H_i in a-In-Ga-Zn-O (In:Ga:Zn = 4:1:1), 174-atom supercell, sample 1 | r²SCAN + transition-state theory (remark: a learned potential made the glass; not checked against measurements) | proton-to-deuteron diffusion coefficient ratio at 100 °C 1.7 | proton-to-deuteron diffusion coefficient ratio at 200 °C 1.5 | proton-to-deuteron diffusion coefficient ratio at 300 °C 1.4 | proton-to-deuteron diffusion coefficient ratio at 400 °C 1.4